Ga5Cu2Y [Immm] by r2SCAN meta-GGA → stiffness coefficient c44 50.3 GPa, stiffness coefficient c55 33.0 GPa, stiffness coefficient c66 47.8 GPa
CuTlNaCl6 [C2] by r²SCAN+U+rVV10 → magnitude of the spin contribution to the copper magnetic moment in the presence of SOC 0.61 μB